Computed values

Within HSE06, a complex of a Be dopant on an Al site and a Mg dopant on an Al site in wurtzite AlN (charge 0, spin 1, about C1 symmetry, nucleus: N with 3 Al at 1.88 to 1.89 Å, with the most spin) is found to have a smallest-magnitude principal value of the ¹⁴N hyperfine tensor of -6.93 MHz, a ¹⁴N principal hyperfine coupling constant (middle by magnitude) of -6.97 MHz, a largest-magnitude principal component of the nitrogen-14 hyperfine interaction of 46.3 MHz and a part of the ¹⁴N hyperfine constant a_iso due to core-electron spin polarization of -17.5 MHz.